DFT results

Compound	Space group	Functional	Volume [Å³/atom]
rhombohedral Ag3 Bi2 K3	R-3m	r2SCAN+rVV10	31.0
cubic Hf2 Mo1 Tc1	Fm-3m	r²SCAN	17.6